Computed values

Formula; Symmetry; Case; Functional; Remark; Result
HoOH; F-43m; -; PBE0; doubtful: the k-points may have missed a band edge, or a crossing of bands; theoretical band gap 5.68 eV
V3Hf; P4/nmm; -; HSE06; -; theoretical band gap 0.00 eV
NbSeTe; -; atomically thin sheet, two layers, parallel, Se over Nb; LDA; -; average DOS within approximately ±0.2 eV of the Fermi level 1.026 states/eV per atom
Ti2I5Br; Amm2; -; rev-vdW-DF2; -; mean atomic volume 33.8 A^3/atom
Ga2GeTe; R-3m; -; PET-OMat-S (machine-learned potential); -; bulk modulus 55 GPa
SnGeO4; P-421m; 2 + 2 superlattice; rigid-ion Morse (force field); -; mean atomic volume 10.6 A^3/atom
Al2CoTi2; I4mm; -; PBEsol; -; mean atomic volume 14.2 A^3/atom
ordered Sr0.5Ca0.5GeN; P4mm; 1 + 1 superlattice; vdW-DF3-opt1; -; mean atomic volume 17.0 A^3/atom
Au5Cr; Cmmm; -; PET-OMat-S (machine-learned potential); -; "Hill shear modulus 25.93 GPa; Young's modulus (Voigt–Reuss–Hill average) 72.60 GPa; VRH Poisson's ratio 0.400; longitudinal sound velocity v_l (polycrystalline) 3.076 km/s; transverse wave speed c_T in a polycrystalline solid 1.256 km/s; Debye characteristic temperature from elastic data 163.2 K"
SnCdSe; Cmme; -; PBEsol; -; E_f -0.22 eV/atom
Ga2AuCuLa; I-4m2; -; vdW-DF3-opt2; -; mean atomic volume 19.6 A^3/atom
AlAgCl3I; P1; -; HSE06; -; mean atomic volume 35.4 A^3/atom